With r2SCAN+rVV10, we obtain for the (010) surface of Ca3Zn4 (space group Immm) (4.4 Å film) a surface energy σ of 0.9 J m-2.

With r2SCAN, we obtain for a (100) slab of Mg$_3$SnSe$_4$ (magnesium tin selenide) (space group I$\bar{4}$2m, #121) (12.3 Å film) a surface energy σ of 0.8 J m-2.

With r2SCAN, we obtain for a (001) slab of intermetallic Ca$_5$Pd$_2$ (space group C2/c, #15) (7.6 Å film) a surface energy σ of 0.7 J m-2.

Calculations on a (010) slab of TiSi (titanium silicide) (space group Cmcm, #63) (9.3 Å film) with HSE12s (remark: doubtful: it includes the strain energy of another functional's geometry) yield a surface energy σ of 2.1 J m-2.

With HSE06, we obtain for a (010) slab of intermetallic MnFe$_2$Ni$_3$ (space group Amm2, #38) (3.4 Å film) (remark: doubtful: it includes the strain energy of another functional's geometry) a surface energy σ of 1.6 J m-2.

Calculations on a (100) slab of SrCuGe (strontium copper germanide) (space group I4$_1$md, #109) (8.6 Å film) with r2SCAN yield a surface energy σ of 1.0 J m-2.

With r2SCAN, we obtain for the (100) surface of YNbAsO (space group P4/nmm) (3.9 Å film) a surface energy σ of 1.4 J m-2.

With HSE06, we obtain for a (010) slab of WAs$_2$ (tungsten arsenide) (space group Cmc2$_1$, #36) (5.9 Å film) (remark: doubtful: it includes the strain energy of another functional's geometry) a surface energy σ of 1.1 J m-2.

With r2SCAN, we obtain for a (101) slab of intermetallic CoNi$_4$Cu (space group P4/mmm, #123) (7.2 Å film) a surface energy σ of 2.3 J m-2.

Calculations on a (11$\bar{2}$0) slab of SrCa$_2$Zn$_2$Si$_2$ (strontium calcium zinc silicide) (space group R$\bar{3}$m, #166) (4.2 Å film) with PBEsol yield a surface energy σ of 0.9 J m-2.

With r2SCAN+SOC, we obtain for a (110) slab of intermetallic TiFe$_2$In (space group P4/mmm, #123) (6.4 Å film) (remark: doubtful: it includes the strain energy of another functional's geometry) a surface energy σ of 1.3 J m-2.

With PBEsol, we obtain for a (001) slab of intermetallic VMo (space group P4/nmm, #129) (12.2 Å film) (remark: doubtful: the cells may differ in a second way, such as a distortion that only some of them made, so their differences needn't come from the stated change) a surface energy σ of 3.7 J m-2.

With r2SCAN+SOC, we obtain for a (100) slab of intermetallic BaMgAu$_2$Ga (space group I$\bar{4}$m2, #119) (6.6 Å film) (remark: doubtful: it includes the strain energy of another functional's geometry) a surface energy σ of 0.8 J m-2.

Calculations on a (11$\bar{2}$0) slab of ordered W$_{0.75}$Mo$_{0.25}$C (space group P$\bar{6}$m2, #187) (7.2 Å film) with HSE06 (remark: doubtful: it includes the strain energy of another functional's geometry) yield a surface energy σ of 4.1 J m-2.

Calculations on a (11$\bar{2}$0) slab of SrMg$_2$P$_2$ (strontium magnesium phosphide) (space group P$\bar{3}$m1, #164) (12.8 Å film) with mBEEF (remark: doubtful: it includes the strain energy of another functional's geometry) yield a surface energy σ of 0.9 J m-2.

With r2SCAN, we obtain for a (100) slab of AgCd$_2$AlO$_4$ (silver cadmium aluminum oxide) (space group I$\bar{4}$2m, #121) (7.6 Å film) a surface energy σ of 1.3 J m-2.

Calculations on a (110) slab of Sn$_3$Se$_4$ (tin selenide) (space group C2/m, #12) (11.5 Å film) with PBEsol yield a surface energy σ of 0.3 J m-2.

With BEEF-vdW, we obtain for a (111) slab of vacancy-ordered double perovskite Rb$_2$ZrCl$_6$ (11.7 Å film) (remark: doubtful: it includes the strain energy of another functional's geometry) a surface energy σ of 0.1 J m-2.

With r2SCAN, we obtain for a (101) slab of ordered Zr$_2$Ge$_{0.5}$Si$_{0.5}$ (space group P4/mcc, #124) (8.3 Å film) a surface energy σ of 2.0 J m-2.

Calculations on a (110) slab of In$_3$Te (indium telluride) (space group P4/mmm, #123) (11.1 Å film) with PBEsol yield a surface energy σ of 0.3 J m-2.

Calculations on a (101) slab of intermetallic Ti$_4$Pd (space group I4/mmm, #139) (9.1 Å film) with r2SCAN yield a surface energy σ of 2.0 J m-2.

Calculations on a (110) slab of intermetallic Ag$_7$Cu$_3$ (space group P4/mmm, #123) (8.1 Å film) with PBEsol yield a surface energy σ of 1.2 J m-2.

Calculations on a (001) slab of ordered Mg$_{0.5}$Zn$_{0.5}$S (space group Pnma, #62) (13.7 Å film) with mBEEF (remark: doubtful: it includes the strain energy of another functional's geometry) yield a surface energy σ of 0.5 J m-2.

Calculations on a (11$\bar{2}$0) slab of intermetallic CaIrGaAl (space group R3m, #160) (8.5 Å film) with MACE-MPA-0 (machine-learned potential) yield a surface energy σ of 1.0 J m-2.